[HSE06 ΔSCF] a-HfO2-coated a-In3GaZn2O8, O atom (bonded to 1 O at 1.46 Å and 2 Hf at 2.19 to 2.32 Å; 2.7 Å from the defect's centre; 3.9 Å into the amorphous HfO2 from the interface) at interstitial O (charge 0; 2.8 Å into the amorphous HfO2 from the interface) in a stack (remark: atoms' shifts narrowly missed their lab check; one small model of the interface; includes a wider rearrangement of the stack; atoms move off their sites): defect-induced shift in the O 1s binding energy of the same atom = 2.16 eV
[r2SCAN+rVV10] freestanding HfO2 membrane with (101) faces and 8 cation layers, derived from the monoclinic P21/c polymorph, 3 H2O adsorbed on each surface per 41 Å² cell (remark: not checked against measurements): layer-averaged cation Bader charge (cation layer 1 from the surface, mean of top and bottom) = 2.65 e, layer-averaged cation Bader charge (cation layer 2 from the surface, mean of top and bottom) = 2.66 e, layer-averaged cation Bader charge (cation layer 3 from the surface, mean of top and bottom) = 2.65 e, layer-averaged cation Bader charge (cation layer 4 from the surface, mean of top and bottom) = 2.66 e
[rev-vdW-DF2//r2SCAN+rVV10] XeF2 on GaN(0001) with the top Ga atoms 75% NH2- and 25% NH3-covered, undissociated, 0.95 molecules/nm² (remark: not checked against measurements; the slab has an unscreened polarization field; at best metastable, as a reacted form is lower in r2SCAN+rVV10): adsorption energy, defined as E(adsorbate/surface) − E(surface) − E(free adsorbate) = -0.26 eV
[rev-vdW-DF2] zinc-blende ZnS(110) slab bearing two intact H2S, one SH and one H for every three surface Zn atoms, band of the free S-H stretch of hydrogen-bonded SH2 bonded to Zn (one mode per cell) at the reacting site after the step S-H* + HfCl4 → S-HfCl3* + HCl, in-plane cell area of 1.2 nm² (remark: not checked against measurements; the product may have lower forms): per-cell infrared absorption intensity for light polarized normal to the surface = 0.2 km/mol
[binary-encounter-Bethe (BEB) theory on G0W0 levels//ωB97X-D3(BJ)] gaseous SeH(NMe2), name: (dimethylamido)hydridoselenium (remark: not checked against measurements): total cross section for ionization by electron impact at 10 eV = 0.325 Å², total cross section for ionization by electron impact at 12 eV = 1.08 Å², total cross section for ionization by electron impact at 15 eV = 2.55 Å², total cross section for ionization by electron impact at 20 eV = 5.51 Å², total cross section for ionization by electron impact at 30 eV = 9.67 Å², total cross section for ionization by electron impact at 50 eV = 12.8 Å²
[r2SCAN meta-GGA] TiTaN2 in I41/amd, F interstitial (F_i), alternative low-energy F site with 2 Ti + 1 Ta + 4 N neighbours, host N atoms pushed off their lattice sites, 0.78 Å from the closest ideal N site (remark: not checked against measurements; the real crystal is probably full of vacancies, unlike this ideal one): site energy relative to the r2SCAN ground-state site (F with 1 Ti, 2 Ta, 4 N neighbours, host N off lattice sites), no zero-point correction = 0.11 eV
[r2SCAN+rVV10//rev-vdW-DF2] Si2H6* on Ni/Si-terminated NiSi(111) with 1.9 EtCp/nm², in-plane cell area 1.54 nm² (remark: the same calculation in rev-vdW-DF2 missed its lab check on clean surfaces): energy of adsorption (negative = exothermic) = -0.44 eV
[DFT-LDA] B-doped rutile TiO2 (3 B on Ti sites and 1 on interstitial sites per 12 f.u.), minimum-energy configuration among those examined, no residual stress, sp. gr. P1, rutile parent-cell axes (a ≤ b) (remark: not checked against measurements; the rutile cell is partly reconstructed; the rutile cell can't hold a distortion that may lower it): a-axis length = 4.535 angstrom, b lattice parameter = 4.670 angstrom, lattice parameter c = 2.826 angstrom, V/f.u. = 29.93 Å³, maximum angular distortion of the unit cell from 90° = 0.5 °
[r2SCAN+rVV10 on rescaled rev-vdW-DF2 geometries] interstitial O in the Pt(111) subsurface, 2 O adatoms per cell (4.2 nm⁻²), the most weakly bound one moved to its preferred site between 2.15 and 4.3 Å deep while the rest remain adsorbed (remark: the same calculation in rev-vdW-DF2 missed its lab check on pure metals): energy difference ΔE with respect to O at the surface adsorption site = 2.31 eV
[r2SCAN meta-GGA] NbC in Fm-3m, vacancy-mediated migration of Be, substitutional on the Nb site, paired with V_Nb: beryllium Bader net charge in the minimum-energy state = 1.70 e, local magnetic moment on Be in the most stable configuration = 0 Bohr magnetons, relaxation volume in the lowest-energy state = -5.5 Å³, closest Be-C contact in the lowest-energy structure = 1.87 angstrom
[r2SCAN ΔSCF on r2SCAN+rVV10 geometries] H/Ru(0001) (1 ML, fcc hollow), N atom (in a molecule with no bond to the surface; bonded to 2 C and Si) of intact adsorbed SiMe3(NEt2), surface coverage 0.99 nm⁻² (remark: its lab check passed, but had no case like this; at best metastable, as a reacted form is lower; the hole is probably overscreened in this small cell): N 1s binding energy (referenced to the Fermi level, calibrated to one measured line) = 397.60 eV
[r2SCAN+rVV10//rev-vdW-DF2] the reaction SiH3SiH2SiH2* → SiH2SiH2* + SiH3* on Sc/Si-terminated ScSi(010) (axes c < a < b) (remark: not checked against measurements; an adsorbate has partly split): reaction energy E_rxn, non-interacting separate adsorbates = -0.58 eV